HSE06 gives the Ta_{Hf}–Sr_{Hf} center in orthorhombic Hf1 O2 (No. 29) (charge -2, spin 1/2, about C1 symmetry, nucleus: Hf with 7 O at 2.04 to 2.24 Å, 3.44 Å from the atom with the most spin) (remark: the electron may be partly the host's own) a net spin on the atom (in its Voronoi cell) of 0.006 electrons and a net d spin on the atom (in its PAW sphere) of 0.005 electrons. r2SCAN on HSE06 geometries predicts that Mg on Si's site next to P on C's site in 4H-SiC (P63mc) (4H polytype, charge +2, spin 3/2, on the quasi-cubic site of C and the quasi-cubic site of Si, about C3v symmetry, nucleus: C with 4 Si at 1.87 to 1.90 Å, 2.85 Å from the atom with the most spin, mean of 6 alike) has a net spin on the atom (in its Voronoi cell) of 0.066 electrons.